Calculated properties

Crystal & System & Method & Remark & Result \\
\hline
single silicon vacancy near the boundary between SiO₂ and (001) Si₀.₇₅Ge₀.₂₅ epitaxially strained to Si & 3.5 Å into the Si0.75Ge0.25 from interface 1, at a site bonded to 1 Ge + 3 Si & HISS & one site in one model; one charge is only metastable; a nearby site is lower; a lower state of another sort isn't counted; includes a wider rearrangement of the stack; the same calculation in HSE06 missed its lab check & +1/0 trap level above the Si₀.₇₅Ge₀.₂₅ valence band edge -0.22 eV \\
Au on Si's site near the interface of pseudomorphic Si0.75Ge0.25 on Si(001) & 2.1 Å into the Si0.75Ge0.25 from interface 1, at a site bonded to 4 Si & DFT (r2SCAN) & one site in one model; one charge is only metastable & +1/0 trap level above the Si₀.₇₅Ge₀.₂₅ valence band edge -0.04 eV; -1/-2 trap level above the Si₀.₇₅Ge₀.₂₅ valence band edge 0.69 eV \\
P substituting for Si near the interface of HfO₂/SiO₂ on Si₀.₇₅Ge₀.₂₅(001) pseudomorphically strained to Si & 2.1 Å into the Si0.75Ge0.25 from interface 1, the upper (001) face of Si0.75Ge0.25 against SiO2 & TASK & one site in one model; includes a wider rearrangement of the stack; the same calculation in HSE06 missed its lab check & +1/0 trap level above the Si₀.₇₅Ge₀.₂₅ valence band edge 0.35 eV \\